Calculated properties

An O atom (bonded to 1 Ga and 3 Zn; 3.66 Å from the defect) at interstitial H (charge +1; as a hydroxyl; nearest metals Zn at 2.2 Å, Zn at 2.4 Å, Ga at 2.4 Å, Zn at 2.5 Å and Zn at 2.5 Å) in amorphous In-Ga-Zn oxide (In:Ga:Zn = 1:3:2) was studied in DFT (r2SCAN) (remark: such values missed their lab check; a learned potential made the glass), where its C_Q (e²qQ/h) of ¹⁷O equals -3.13 MHz and its quadrupole asymmetry parameter η equals 0.44. An O atom (of a hydroxyl; neighbours In at 2.18 Å (which has 6 O), In at 2.19 Å (6 O); H at 0.981 Å; 0.98 Å from the defect) at interstitial H (charge +1; as a hydroxyl; nearest metals In at 2.7 Å, In at 2.7 Å, In at 2.7 Å, Ga at 3.0 Å and In at 3.3 Å) in amorphous In-Ga oxide (In:Ga = 1:1) (1 eV broadening, energy scale calibrated to ZnO's measured peak) was studied in LAK with a full core hole on r²SCAN geometries (remark: such values missed their lab check; a learned potential made the glass), where its X-ray absorption onset E_onset at the O K edge (0.25 Mb criterion) equals 532.99 eV, its O K-edge XAS centroid (528–548 eV) equals 539.33 eV, its energy of the 1st of 3 peaks in the oxygen K-edge X-ray absorption spectrum equals 534.3 eV, its O K-edge absorption peak energy (2nd of 3 peaks) equals 536.7 eV and its energy of the 3rd of 3 absorption maxima at the oxygen K edge equals 539.4 eV. Within harmonic transition-state theory on optB88-vdW//rev-vdW-DF2, AlH2(CH2CHCH2)* → AlH2* + CH2CHCH2* on Al/Co-terminated CoAl(110) (remark: the same calculation in rev-vdW-DF2 missed its lab check on barriers) is found to have a log₁₀ of the forward rate constant kf (s⁻¹) at 200 °C of 4.5, a log₁₀ of the forward rate constant kf (s⁻¹) at 300 °C of 5.6, a log₁₀ of the forward rate constant kf (s⁻¹) at 400 °C of 6.3, a log10 of the reverse rate constant in s⁻¹ at 300 °C, per site at unit coverages of 5.6 and a log10 of the reactive sticking probability at 300 °C of 0.0. Within optB88-vdW//r²SCAN+rVV10, the reaction N-H* + Hf(MeCp)2Me2 → N-Hf(MeCp)2Me* + CH4 (Hf(MeCp)2Me2 = dimethylbis(methylcyclopentadienyl)hafnium) on a-Si3N4 with 4.3 NH2/nm² and 4.3 NH/nm² (surface cell area 2.33 nm²) (remark: not checked against measurements; its edge-sharing tetrahedra may be unusually reactive; one patch of a glass that a learned potential made; the slab has a lower form) is found to have a ΔE_rxn (separated reactants → adsorbed products) of -2.46 eV, a reaction energy between isolated reactants and isolated products of -2.21 eV and an E_des of the gaseous product of 0.24 eV. Within DFT-LDA, ZrO2:(Gd,F) in the polar Pca2₁ phase, 6.25% cation-site Gd and 3.12% anion-site F (cell and ions relaxed to zero stress, single Zr30Gd2O62F2 SQS cell) is found to have a one third of the trace of the static dielectric tensor at fixed strain of 24.2, an ε11^S (static, a = long axis) of 20.6, a clamped static relative permittivity along b of 26.1 and an εcc(0) at fixed strain, c being the polar axis of 25.9. Ti_Al in CuAu-ordered GaAlAs2 (space group P-4m2, #115) (ordered alloy) was studied in hybrid DFT (HSE06) (remark: less sure for a partly filled d or f shell; this method missed its lab check), where its trap level Et − Ev (0/+) equals 0.47 eV, its trap depth Ec − Et (0/+) equals 1.37 eV, its trap level Et − Ev (-/0) equals 1.45 eV and its trap depth Ec − Et (-/0) equals 0.40 eV. Within hybrid DFT (HSE06), Cl_i in θ-alumina (space group C2/m, #12) (in the lowest-energy configuration along its migration path) (remark: not checked against measurements) is found to have a relaxation volume at charge -1, Fermi level at the top of the valence band of 16.8 Å3 and a relaxation volume for q = -1, EF at the CBM of 9.6 Å3. the first transition state in the aqueous cleavage of the Si-O bond of Si(OH)3-OAs(OH)2 (a cluster model of arsenic-doped oxide) by OH⁻ (3 further explicit waters, etchant at 1 mol/L, associative path; at this point: Si-O forms and H transfer) was studied in B3LYP-D4/C-PCM, where its interatomic distance r(Si-O) for the bond to the departing group equals 1.659 angstrom, its modulus of the imaginary frequency ωi equals 313 cm-1, its forming Si–O bond distance equals 1.964 angstrom and its ∠(incoming group···central atom–leaving group) equals 87 deg. wurtzite Al0.75Sc0.25N with oxygen substituted on 6.25% of anion sites and a compensating cation-vacancy concentration of 2.08% of cation sites ((0001) film, in-plane biaxial strain +2%, a single quasi-random Al35Sc12N45O3 configuration) was studied in r²SCAN+rVV10 (remark: this method missed its lab check), where its ordinary component of the high-frequency dielectric tensor, E ⊥ c equals 4.70 and its high-frequency dielectric constant parallel to the c axis equals 4.87. An In atom (bonded to 5 O; 3.73 Å from the defect) at an O vacancy holding one H (charge +1; as H on metal; the missing O was bonded to 1 In and 2 Zn; nearest metals In at 1.8 Å, Zn at 2.1 Å, Zn at 2.7 Å, In at 3.6 Å and In at 3.6 Å) in amorphous In-Zn oxide (In:Zn = 5:1) was studied in HSE06 on r²SCAN geometries (remark: such values missed their lab check, which had only other elements; a learned potential made the glass), where its ¹¹⁵In quadrupolar coupling constant C_Q equals 241 MHz. Within hybrid DFT (HSE06), the (C_O–V_O) defect complex in HZO (HfZrO4) (space group Pc, #7) (polar orthorhombic phase, Hf and Zr in alternate (001) planes, charge +1, spin 1/2, on the O site with 2 Hf and 2 Zr at a mean 2.19 Å and the O site with 2 Hf and 2 Zr at a mean 2.19 Å, about C1 symmetry, nucleus: Zr with 6 O at 2.06 to 2.37 Å and 1 C at 2.45 Å, 2.45 Å from the atom with the most spin) (remark: this charge is never the stable one; the isotropic part is numerically unsure by about 3 MHz; the isotropic part lacks core polarization) is found to have an isotropic hyperfine parameter a for zirconium-91 of -21.6 MHz. Within HSE06 on r²SCAN geometries, an O atom (bonded to 2 In, 1 Ga and 1 Zn at 1.86 to 2.29 Å) in non-crystalline In–Ga–Zn oxide with [In]:[Ga]:[Zn] = 3:1:1 (quenched sample no. 1, free of defects) (remark: such values missed their lab check; a learned potential made the glass; the sign means little, as η is near 1) is found to have a C_Q (e²qQ/h) of ¹⁷O of -3.24 MHz. Within DFT (PBEsol), Ni substituting for Co at the Σ11 (113)[1-10] symmetric tilt grain boundary in fluorite CoSi2 (one solute atom per 0.94 nm²) (remark: not checked against measurements; the fracture surfaces are metastable) is found to have a change in ideal work of separation per segregant atom, Rice-Wang thermodynamic model, segregant at its most favourable site on either fracture surface (negative if embrittling) of -0.43 eV. Within rev-vdW-DF2 on r²SCAN+rVV10 geometries, one Ar atom in a-Nb2O5 (at the migration bottleneck of one glass model, inside a ring with 5 Nb and 5 O members, centred 1.91 Å from the nearest atom before gas insertion, tightest contact 2.48 Å from guest Ar to host O) (remark: not checked against measurements; a learned potential made the glass; bonds of the glass change) is found to have an overall permeation barrier along the optimal minimum-energy path (MEP) through the glass, referenced to the isolated gas species of 2.85 eV and a migration barrier from the lowest-energy site to the highest saddle point on the most favorable path through the glass of 2.66 eV. Within DFT (r2SCAN), Ce-alloyed polar Pca2₁ Hf0.25Zr0.75O2 with Ce on 6.25% of cation sites (zero stress, single Zr23Hf7Ce2O64 SQS, homogeneous polarization switching via Pbcm, O ions crossing the cation planes) (remark: not checked against measurements) is found to have a polarisation switching barrier of 149.5 meV per formula unit, an energy of the switched state relative to the initial state, with the dopant sites unchanged of -0.4 meV per formula unit and a Ps = ΔP/2 along the c axis of 69.6 μC/cm². An unsupported (110) film with a thickness of 0.45 nm, made of molybdenum disilicide (MoSi2) (space group I4/mmm, #139) (2 monolayers, 300 K, transport along [1-10]) was studied in PBEsol + non-self-consistent spin-orbit coupling on rescaled r²SCAN geometries (remark: not checked against measurements), where its ballistic electrical conductance per unit width with a rigid -0.2 eV shift of the Fermi level equals 4.47 G₀/nm, its ballistic electrical conductance per unit width with a rigid -0.1 eV shift of the Fermi level equals 4.37 G₀/nm, its ballistic electrical conductance per unit width with a rigid +0.1 eV shift of the Fermi level equals 3.61 G₀/nm and its ballistic electrical conductance per unit width with a rigid +0.2 eV shift of the Fermi level equals 3.61 G₀/nm. the gas-phase ion-pair formation e⁻ + RhCp2 → RhCp⁺ + Cp⁻ + e⁻ was studied in PBE0-D3(BJ)//ωB97X-D3(BJ) (remark: not checked against measurements), where its reaction threshold energy from thermochemistry at 0 K equals 8.53 eV. the Li-Pt-Al compound LiPtAl2 (space group Fm-3m, #225) (r2SCAN-optimized geometry) was studied in r²SCAN + Boltzmann transport with a constant mean free path (remark: not checked against measurements), where its orbital MR (B ⊥ I, Bλ = 100 T nm, three-axis average) equals 0.54 %, its orbital MR (B ⊥ I, Bλ = 1000 T nm, three-axis average) equals 18 %, its three-axis-averaged longitudinal orbital magnetoresistance at Bλ = 100 T·nm equals 0.45 % and its three-axis-averaged longitudinal orbital magnetoresistance at Bλ = 1000 T·nm equals 15 %. Interstitial Pt in α-quartz SiO2 (space group P3221) (charge +1, spin 1/2, about C2 symmetry, nucleus: Si with 4 O at 1.59 to 1.67 Å, 2.78 Å from the atom with the most spin, mean of 2 alike) was studied in r²SCAN on HSE06 geometries, where its net spin within the atom's Voronoi cell equals -0.001 electrons. An O atom (neighbours Ga at 1.92 Å (which has 3 O), In at 2.16 Å (5 O), Zn at 2.19 Å (5 O), In at 2.32 Å (6 O); 3.04 Å from the defect) at an O vacancy holding one H (charge 0; as H on metal; the missing O was bonded to 2 In, 1 Ga and 1 Zn; nearest metals Ga at 1.9 Å, In at 2.4 Å, Zn at 2.5 Å, In at 2.6 Å and In at 3.6 Å) in non-crystalline In–Ga–Zn oxide with [In]:[Ga]:[Zn] = 3:2:1 was studied in HSE06 on r²SCAN geometries (remark: not checked against measurements; a learned potential made the glass; it may ionize in a larger cell; this form is never the stable one in HSE06), where its one-third of the trace of the ¹⁷O hyperfine tensor equals -37.5 MHz, its principal ¹⁷O HFCC (smallest in magnitude) equals -30.1 MHz, its principal ¹⁷O HFCC (middle in magnitude) equals -30.6 MHz and its largest-magnitude principal component of the oxygen-17 hyperfine interaction equals -51.8 MHz. Within optB88-vdW//rev-vdW-DF2, the reaction Ru(Me-amd)(CO)* → Ru(Me-amd)* + CO* on Ru(10-11) (Me-amd: N,N'-dimethylacetamidinate) (remark: the same calculation in rev-vdW-DF2 missed its lab check; close to its periodic image, so may depend on the cell's size) is found to have an activation energy (Ea) relative to the adsorbed reactant state of 0.41 eV. a single Ru adatom on one layer of pseudomorphic Zn on Cu(100) was studied in DFT (PBEsol) (remark: the same calculation in r2SCAN+rVV10 missed its lab check on metal adatoms; the adatom is metastable, as it's lower once it enters or rearranges the surface; the adatom is partly embedded, or the surface buckles under it; functionals disagree on its spin; the added element's arrangement is assumed), where its Ead, free-atom reference (negative for exothermic adsorption) equals -5.198 eV. An O atom (bonded to 1 In and 2 Ga; 2.75 Å from the defect) at an O vacancy holding two H (charge 0; as two H on metals; the missing O was bonded to 2 In, 1 Ga and 1 Zn; nearest metals In at 1.8 Å, Ga at 2.1 Å, Zn at 2.4 Å, In at 2.4 Å and In at 3.4 Å) in non-crystalline In–Ga–Zn oxide with [In]:[Ga]:[Zn] = 2:3:1 was studied in LAK on r²SCAN geometries (remark: such values missed their lab check; a learned potential made the glass), where its C_Q (e²qQ/h) of ¹⁷O equals 4.51 MHz. Ta diffusing by the vacancy mechanism in dititanium nitride (Ti2N) (space group P4_2/mnm, #136) (Ti sublattice, paired with V_Ti, rich limits at the elemental references or the onset of spontaneous vacancy formation, other compounds not considered) was studied in optB86b-vdW on r²SCAN geometries (remark: the same calculation in r2SCAN missed its lab check; diffusion in real samples may be far faster), where its activation energy of diffusion with equilibrium vacancies, Ti-rich equals 6.74 eV and its activation energy of diffusion with equilibrium vacancies, N-rich equals 4.57 eV. perovskite-structured SrTiO3 (film orientation: (110), biaxial strain: -1%, space group: Cm, No. 8) was studied in DFT (PBEsol) (remark: not checked against measurements; its symmetry isn't settled), where its ω_min of the optical phonons at Γ (20-atom cell, nonanalytic term excluded) equals 25 cm-1 and its max. optical phonon freq. at Γ (20-atom cell, no NAC) equals 831 cm-1. Within rev-vdW-DF2//r²SCAN+rVV10, the removal of one surface atom as TiCl3(g) on TiN(111), with a full layer of O in the places of the next N, after adsorbing 19.4 Cl per nm² (0.93 nm² supercell) (remark: not checked against measurements; a rebuilt layer, which a real surface needn't reach; an upper bound) is found to have a lowest-energy removal cost among the sites examined, any ligands taken off the surface of 3.69 eV. Within r²SCAN-D4/SMD//B3LYP-D4 with no outer waters, the aqueous conversion of [Cu(C10H12N2O8)]²⁻ (distorted octahedral, doublet, ligand bound by 2 amine N and 4 carboxyl O) to [Cu(C10H12N2O8)(H2O)]²⁻ (square pyramidal, doublet, ligand bound by 2 amine N and 2 carboxyl O) (balanced by liquid water; ligand, in any protonation state: ethylenediaminetetraacetate) (remark: not checked against measurements) is found to have a standard Gibbs energy difference (products − reactants) at 25 °C of 18.4 kJ/mol. polar orthorhombic ZrO2 (space group Pca2_1) with 6.25% of the cations replaced by Ca and 6.25% by W (zero stress, single Zr28Ca2W2O64 SQS, single domain, axis 1 ∥ long axis, axis 3 ∥ P (fluorite reference)) was studied in hybrid DFT (HSE06) (remark: not checked against measurements), where its elastic tensor component C44 equals 82 GPa, its elastic tensor component C55 equals 68 GPa and its elastic tensor component C66 equals 107 GPa. gaseous SiI(OMe)⁻ (doublet, anion of: iodo(methoxo)silicon) was studied in ωB97X-D3(BJ), where its Si-I internuclear distance equals 2.692 angstrom, its Si-O internuclear distance equals 1.703 angstrom and its θ_I-Si-O equals 98 deg. Within ωB97M-V//ωB97X-D3(BJ), the gas-phase dissociation GeCl3(OPh)⁻ → GeCl2(OPh) + Cl⁻ (remark: not checked against measurements) is found to have an E_diss at 0 K of 2.08 eV. Within transition-state theory on r²SCAN+rVV10, the reaction O-H* + SiMe3(NMe2) → O-SiMe3* + HNMe2 (SiMe3(NMe2) = (dimethylamino)trimethylsilane) on hydroxylated (0001) face of hexagonal La2O3 at an areal OH density of 10.0 nm⁻² (supercell area 1.20 nm², p_gas = 10 Pa) (remark: not checked against measurements; the slab has a lower form; the surface has many forms, and lower ones may exist) is found to have an Arrhenius activation energy for desorption of the gaseous product at 250 °C of 0.55 eV, a log10(A_des / s⁻¹) for the gaseous product at 250 °C of 16.3 and a lg(k_des/s⁻¹) for gaseous product desorption, T = 250 °C of 10.9. Within DFT (PBEsol), wurtzite AlN with Sc on 25% of the cation sites, with the dopants confined to every second basal plane (stress-free, Al36Sc12N48 cell, single domain) is found to have a piezoelectric modulus e33 of 1.98 C m⁻², a piezoelectric modulus e31 of -0.65 C m⁻², a piezoelectric modulus e15 of -0.32 C m⁻² and an e31,eff of a substrate-clamped thin film of -1.66 C m⁻².